Simulation summary

Fm-3m SrCl2(111) on P-3m1 Er2O2Se(0001) | r2SCAN+rVV10 | work of separation: 0.316 J/m² | shortest distance across: 2.90 Å | interface dipole: 0.0621 eV
pyrochlore Bi2Ru2O7(111)/TiSi2(001) (Fddd) interface | r2SCAN+rVV10 | work of separation: 2.80 J/m² | shortest distance across: 1.70 Å | contact potential: 1.58 eV
cubic AlAs(110)/tetragonal AlGaAs2(100) [zincblende (110)] interface | r2SCAN+rVV10 | work of separation: 1.99 J/m² | shortest distance across: 2.45 Å | interface dipole: 0.00102 eV
spinel Co3O4(100)/cubic PbS(100) interface | r2SCAN+rVV10 | work of separation: 1.28 J/m² | shortest distance across: 2.23 Å | interface dipole: 0.707 eV
cubic KCl(110)/cubic La2Hf2O7(110) interface | r2SCAN+rVV10 | work of separation: 0.474 J/m² | shortest distance across: 2.57 Å | interface dipole: 0.0155 eV
hexagonal ZrB2(10-11)/tetragonal SnO2(110) interface | r2SCAN+rVV10 (remark: this method failed a lab check: work of separation) | work of separation: 2.34 J/m²
Ir(001) in contact with Ta2O5(111) (B-type pentoxide structure) | r2SCAN+rVV10 (remark: this method failed a lab check: a work of adhesion's change between two substrates) | work of separation: 1.27 J/m² | work of adhesion (at most twice the metal's surface energy): 1.27 J/m² | contact angle: 130 degrees
fcc Pt(100)/pyrite-type RuSe2(100) interface | r2SCAN+rVV10 (remark: this method failed a lab check: work of separation) | work of separation: 2.44 J/m²
Fm-3m RbF(100) on Pnma CaSnO3(010) | r2SCAN+rVV10 | work of separation: 1.51 J/m² | shortest distance across: 2.19 Å | interface dipole: -2.96 eV
cubic NaF(100)/monoclinic Zn3Mo2O9(101) interface, coincidence cell 2 | r2SCAN+rVV10 | work of separation: 0.461 J/m² | shortest distance across: 1.99 Å | interface dipole: -1.05 eV
Pm-3m SrTiO3(110) on Cmc21 BaZnF4(110) | r2SCAN+rVV10 | work of separation: 1.23 J/m² | shortest distance across: 1.96 Å | interface dipole: 0.143 eV
rock-salt MgO(100)/tetragonal MgSiAs2(001) interface | r2SCAN+rVV10 | work of separation: 0.296 J/m² | shortest distance across: 2.79 Å | interface dipole: -0.925 eV